First-principles data

Task: estimate the r2SCAN on HSE06 geometries result for Ni_i in wurtzite GaN (charge +2, spin 1, about C3v symmetry, nucleus: Ga with 4 N at 1.93 to 2.01 Å, 4.07 Å from the atom with the most spin, mean of 3 alike) (remark: the isotropic part lacks core polarization; in a test radical the isotropic part was over 25% off the all-electron value).
Answer: Fermi contact term for ⁶⁹Ga 34.2 MHz and Ga-69 dipolar hyperfine constant A_dip (A∥ = A_iso + 2A_dip) 4.69 MHz